Calculations on Ca$_{2}$LaGe$_{4}$ [Immm] (ion: Ge, by: vacancy, directions: 1) with a learned potential (on structures that it relaxed and DFT didn't) yield a ML-potential V_Ge hopping barrier E$_{mig}$ for the easiest percolating pathway of 0.56 eV.